Simulation summary

cesium aluminum hydride (Cs2AlH5) (P4/mmm) by HLE16 -> calculated VBM–CBM gap 3.49 eV
intermetallic Ru2AgCu3 (Amm2) by r2SCAN+rVV10 -> calculated VBM–CBM gap 0.00 eV
TaMoSe2Te2 (P3m1), +0.8% biaxial strain in the (0001) plane by HSE -> calculated VBM–CBM gap 0.00 eV
MgLu2GeO6 (R3), +2.4% biaxial strain in the (0001) plane, other dimensions held by r²SCAN -> static dielectric constant κ 15.1